Simulation summary

Compound  Space group  Case  Theory  Remark  Result  experiment
Mo2GeSi3  Amm2  -  SevenNet-l3i5 (machine-learned potential)  -  volume 14.1 Å³/atom  -
NaGeAs  P6_3mc  -  PBEsol  -  computed band gap 0.24 eV  -
ordered InP0.5Sb0.5  C2/m  -  r²SCAN  -  transverse speed of sound in a polycrystal 1.973 km/s; elastic Debye temperature 227.2 K  -
ReV3  Fm-3m  -  PET-MAD-S 1.6 (machine-learned potential)  -  volume 13.6 Å³/atom  -
NiRhFe  I4mm  -  PBEsol+SOC  -  density of states within about 0.2 eV of the Fermi level 1.373 states/eV per atom; largest spin moment on one atom 2.502 μB; largest orbital moment on one atom, in size 0.054 μB  -
HfZrO4  Cmmm  at 9 GPa  r²SCAN  -  longest distance from Hf to its first shell of neighbours 2.068 Å; change in volume -3.693 %  -
NbMoPt6Zn4  I4/mmm  -  r2SCAN+SOC  -  volume 14.6 Å³/atom  -
Al3PSb2  I-4m2  pressurized to 3 GPa  PBEsol  without LO-TO splitting  highest zone-center phonon 395 cm-1  -
AgMgBa  P-6m2  -  SG4  -  resistivity times mean free path, ρλ (in the basal plane) 14.88 10⁻¹⁶ Ω m²; resistivity times mean free path, ρλ (along c) 23.88 10⁻¹⁶ Ω m²  -
monoclinic nickel diphosphide  -  -  HSE06  -  computed smallest direct gap 1.530 eV  optical gap = 0.73 eV (300 K, direct)
LaBr2  R3m  -  vdW-DF3-opt1  doubtful: the average over energy may be far from the value at the Fermi level itself, and can even change the other way  density of states within about 0.2 eV of the Fermi level 1.464 states/eV per atom  -
GaB5P6  P31m  -  PBEsol  doubtful  long-wavelength refractive index (mean over directions) 3.168  -